We ran r2SCAN + spin-orbit coupling on Cd2Ge2AsP3 (C2) (remark: The undoped crystal's own electrons and holes change the coefficient by 10 μV/K or more up to 10¹⁸ per cm³ at 900 K, and the second set's often at heavier doping and lower temperature too. Those values hang on the gap, and on giving electrons and holes the same relaxation time. r2SCAN usually makes a gap too narrow. HSE06 gives these bands a gap of 1.34 eV) and found that its intrinsic conductivity normalised by the relaxation time τ at 600 K is 0.00027 ×10¹⁸ per Ω m s and its intrinsic conductivity normalised by the relaxation time τ at 900 K is 0.012 ×10¹⁸ per Ω m s.
We ran DFT (r2SCAN) on SiO2 (C2221) and found that its peak electromechanical coupling k² of the shear thickness mode is 0.5 %, its largest thin-film piezoelectric coefficient e_31,f is 0.13 C/m2 and its maximum piezoelectric energy-harvesting figure of merit (FOM) is 0.5 GPa.
When SrZnPF (P4/nmm) is calculated with r2SCAN + spin-orbit coupling (remark: The undoped crystal's own electrons and holes change the coefficient by 10 μV/K or more up to 10¹⁸ per cm³ at 900 K, and the second set's often at heavier doping and lower temperature too. Those values hang on the gap, and on giving electrons and holes the same relaxation time. r2SCAN usually makes a gap too narrow. HSE06 gives these bands a gap of 1.69 eV), the intrinsic Seebeck coefficient along the a axis at 600 K is -326 μV K⁻¹, the intrinsic Seebeck coefficient along the a axis at 900 K is -187 μV K⁻¹, the S_c (undoped, 600 K) is -979 μV K⁻¹ and the S_c (undoped, 900 K) is -655 μV K⁻¹.
When CuS2O7 (P-1) is calculated with DFT (r2SCAN), the average phonon frequency of the Cu atoms is 190 1/cm, the average phonon frequency of the S atoms is 667 1/cm and the average phonon frequency of the O atoms is 521 1/cm.
We ran DFT (r2SCAN) on Sc2Se2S (C2/m) and found that its max. phonon frequency is 357 1/cm, its highest LO phonon frequency at Γ is 357 1/cm, its average phonon frequency is 185 1/cm, its first-moment Debye temperature is 355 K, its largest phonon band gap is 0 1/cm and its zero-point energy is 34.4 meV/atom.
When Ca3MoN4 (Pmn21) (at 600 K) is calculated with DFT (r2SCAN), the grain-interior phonon thermal conductivity parallel to a at 100 nm grain size is 3.8 W/m·K, the single-grain lattice thermal conductivity κ_l (b axis, 100 nm grain) is 2.6 W/m·K and the κ_L ∥ c (within one 100 nm grain) is 5.0 W/m·K.
When nickel ditelluride (Pa-3) is calculated with DFT (r2SCAN) (remark: without LO-TO splitting), the highest-frequency Γ mode without LO–TO splitting is 176 1/cm.
We ran DFT (r2SCAN) on KCaBe2(BO3)2F (P-31c) and found that its vibrational free energy at 50 K is 99 meV/atom, its vibrational free energy at 100 K is 98 meV/atom, its vibrational free energy at 200 K is 92 meV/atom, its vibrational free energy at 298 K is 79 meV/atom, its vibrational free energy at 600 K is 11 meV/atom and its vibrational free energy at 1000 K is -129 meV/atom.